Computed values

[r2SCAN+SOC] tetragonal Pt3 Ru1 Y4 (P4/mmm): density of states within about 0.4 eV of the Fermi level = 0.431 states/eV per atom
[DFT-LDA] hexagonal dinickel germanide (P63/mmc), nickel-site palladium (Pd_Ni) (11-fold site), 1 in 24: density of states within about 0.4 eV of the Fermi level = 0.550 states/eV per atom
[DFT (PBEsol)] La2PdCu3Ge4 (P-4m2), neutral Cu-on-La antisite, 30-atom cell: density of states within about 0.4 eV of the Fermi level = 0.449 states/eV per atom
[HSE12] Zr3AlC2 MAX phase, aluminum-site palladium (Pd_Al), 1 in 6: density of states within about 0.4 eV of the Fermi level = 0.235 states/eV per atom